First-principles data

infinite-layer CaCuO₂
functional: OFR2
density of electronic states g(E) within roughly 0.4 eV on either side of the Fermi level: 0.176 states/eV per atom

Sc₄Zn₃Si (R3̄m)
functional: r2SCAN
density of electronic states g(E) within roughly 0.4 eV on either side of the Fermi level: 0.598 states/eV per atom

Y₆In₂CO (Fm3̄m)
functional: HSE06
density of electronic states g(E) within roughly 0.4 eV on either side of the Fermi level: 0.363 states/eV per atom

Ca₂MgAg₄Al₃ (P4̄m2)
functional: r2SCAN
density of electronic states g(E) within roughly 0.4 eV on either side of the Fermi level: 0.482 states/eV per atom

Rh₂AuIn (P4/mmm), Ga_Au defect, 25% Ga doping
functional: TASK
density of electronic states g(E) within roughly 0.4 eV on either side of the Fermi level: 0.683 states/eV per atom

PtTa₂Se₆, neutral Pt_Se defect (site 2 of 3) in a sheet, cell size N_atoms = 27
functional: HSE06
density of electronic states g(E) within roughly 0.4 eV on either side of the Fermi level: 0.119 states/eV per atom

AuCu2AlS4 (I-42m), Zn substituting for Al, 1 in 4
functional: HSE06
density of electronic states g(E) within roughly 0.4 eV on either side of the Fermi level: 0.477 states/eV per atom

MgYSn2 (I-42m), neutral Sn vacancy (10-fold site), 32-atom cell
functional: BLYP
density of electronic states g(E) within roughly 0.4 eV on either side of the Fermi level: 0.383 states/eV per atom

Ba₃LaAu₄ (P4/mmm)
functional: PBEsol+D3(BJ)
density of electronic states g(E) within roughly 0.4 eV on either side of the Fermi level: 0.764 states/eV per atom

YSc₂Zn (P4/mmm), Mg_Zn defect, 1 out of 8
functional: SG4
density of electronic states g(E) within roughly 0.4 eV on either side of the Fermi level: 1.312 states/eV per atom

Y₃PtAuAgIn₃ (P3)
functional: PBEsol
density of electronic states g(E) within roughly 0.4 eV on either side of the Fermi level: 0.423 states/eV per atom

MgAgZn2 (I4/mmm), Al substituting for Zn, 1 in 16
functional: SOGGA
density of electronic states g(E) within roughly 0.4 eV on either side of the Fermi level: 0.279 states/eV per atom

Al₂PAs (C2/m), Ge_P defect, 1 out of 12
functional: LDA
density of electronic states g(E) within roughly 0.4 eV on either side of the Fermi level: 0.251 states/eV per atom

IrRhGe₄ (Fddd), In_Ge defect, 1 out of 16
functional: r2SCAN
density of electronic states g(E) within roughly 0.4 eV on either side of the Fermi level: 0.402 states/eV per atom

Mg2Y3 (P4/mmm)
functional: r2SCAN+SOC
density of electronic states g(E) within roughly 0.4 eV on either side of the Fermi level: 1.143 states/eV per atom

dimagnesium silicide (P6̄2m)
functional: optB88-vdW
density of electronic states g(E) within roughly 0.4 eV on either side of the Fermi level: 0.236 states/eV per atom

ZrNi₂Si₂ (I4/mmm), Ir_Ni defect, 1 out of 10
functional: BEEF-vdW
density of electronic states g(E) within roughly 0.4 eV on either side of the Fermi level: 0.569 states/eV per atom

CuSbTe (P2₁3)
functional: LDA
density of electronic states g(E) within roughly 0.4 eV on either side of the Fermi level: 0.500 states/eV per atom

ScPt2Ga7 (Fmmm), Sn substituting for Ga (12-fold site), 1 in 21
functional: PBEsol
density of electronic states g(E) within roughly 0.4 eV on either side of the Fermi level: 0.280 states/eV per atom

Pb₈Se₅S (C2/m)
functional: LDA
density of electronic states g(E) within roughly 0.4 eV on either side of the Fermi level: 0.355 states/eV per atom

TaPd₅Al (P4/mmm), neutral V_Al defect, cell size N_atoms = 28
functional: PBEsol
density of electronic states g(E) within roughly 0.4 eV on either side of the Fermi level: 0.217 states/eV per atom

Mg₄CuO₅ (I4/mmm), Bi_Cu defect, 1 out of 5
functional: WC
density of electronic states g(E) within roughly 0.4 eV on either side of the Fermi level: 0.173 states/eV per atom
net magnetic moment of the simulation cell (spin only): 0.006 Bohr magnetons
largest atomic spin magnetic moment: 0.001 Bohr magnetons

RuPtNi₂Si₈ (P1̄), neutral V_Ni defect, cell size N_atoms = 36
functional: PBEsol
density of electronic states g(E) within roughly 0.4 eV on either side of the Fermi level: 0.297 states/eV per atom

Ti6TaSiC4 (P-6m2)
functional: MS-B86bl
density of electronic states g(E) within roughly 0.4 eV on either side of the Fermi level: 0.446 states/eV per atom

HfCoGe₂ (P4/nmm)
functional: BLYP
density of electronic states g(E) within roughly 0.4 eV on either side of the Fermi level: 0.614 states/eV per atom

tetragonal yttrium disilicide
functional: HSE06
density of electronic states g(E) within roughly 0.4 eV on either side of the Fermi level: 0.320 states/eV per atom

Hf₂NiP (P2₁/m)
functional: PBEsol
density of electronic states g(E) within roughly 0.4 eV on either side of the Fermi level: 0.647 states/eV per atom

YIrAl4Si2 (P4/mmm), Ag substituting for Ir, 1 in 4
functional: PBEsol
density of electronic states g(E) within roughly 0.4 eV on either side of the Fermi level: 0.342 states/eV per atom

ScAgGa (P6̄m2), Pd_Ag defect, 25% Pd doping
functional: HSE12s
density of electronic states g(E) within roughly 0.4 eV on either side of the Fermi level: 0.419 states/eV per atom

Ni₄CuIn (F4̄3m)
functional: LDA
remark: not the ground state; doubtful
density of electronic states g(E) within roughly 0.4 eV on either side of the Fermi level: 0.993 states/eV per atom

MoRuGe₄ (P2₁/m)
functional: r2SCAN
density of electronic states g(E) within roughly 0.4 eV on either side of the Fermi level: 0.378 states/eV per atom

IrPtSi₄ (Fddd), Sb_Si defect, 1 out of 16
functional: r2SCAN+SOC
density of electronic states g(E) within roughly 0.4 eV on either side of the Fermi level: 0.182 states/eV per atom